Calculated properties

Ti2O6Te [#4] by r²SCAN+rVV10 => ρ 4.89 g/cc, cohesive energy Ec 5.84 eV atom⁻¹
CuNi3O4 (copper nickel oxide) [#12] by r²SCAN+U => ρ 6.76 g/cc, energy above the lowest-energy combination of other phases 26 meV per atom
Ga3C (gallium carbide) [#5] by DFT-r2SCAN => ρ 5.50 g/cc, energy above the lowest-energy combination of other phases 30 meV per atom, cohesive energy Ec 4.00 eV atom⁻¹, DOS at EF 0.14 per eV per atom
Mn4AlF15 [C2/c] by r²SCAN+U => ρ 3.63 g/cc, energy above the lowest-energy combination of other phases 14 meV per atom
La2W2O9 (lanthanum tungsten oxide) [#2] by r²SCAN+rVV10 => ρ 7.59 g/cc, cohesive energy Ec 6.99 eV atom⁻¹
Ba3BiAs (barium bismuth arsenide) [#62] by r²SCAN+rVV10 => ρ 5.17 g/cc, energy above the lowest-energy combination of other phases 25 meV per atom, cohesive energy Ec 3.71 eV atom⁻¹
iron monosilicide [#221] by DFT-r2SCAN => ρ 6.87 g/cc, energy above the lowest-energy combination of other phases 7 meV per atom, cohesive energy Ec 4.94 eV atom⁻¹, DOS at EF 0.13 per eV per atom [lab value: FeSi (P213): density 6.1 g/cm³ (300 K)]
Ti2MoAs5 (titanium molybdenum arsenide) [#8] by r²SCAN+rVV10 => ρ 6.80 g/cc, energy above the lowest-energy combination of other phases 41 meV per atom, cohesive energy Ec 4.52 eV atom⁻¹, DOS at EF 0.26 per eV per atom
CsAg intermetallic [#221] by DFT-r2SCAN => ρ 4.59 g/cc, energy above the lowest-energy combination of other phases 106 meV per atom, cohesive energy Ec 1.67 eV atom⁻¹, DOS at EF 0.03 per eV per atom
MnScTiO5 (manganese scandium titanium oxide) [#14] by r²SCAN+U => ρ 3.92 g/cc, energy above the lowest-energy combination of other phases 22 meV per atom
Sr2LaGaS5 (strontium lanthanum gallium sulfide) [#14] by DFT-r2SCAN => ρ 4.08 g/cc, energy above the lowest-energy combination of other phases 52 meV per atom, cohesive energy Ec 4.80 eV atom⁻¹
In2TeSe [#8] by r²SCAN+rVV10 => ρ 5.54 g/cc, energy above the lowest-energy combination of other phases 10 meV per atom, cohesive energy Ec 3.16 eV atom⁻¹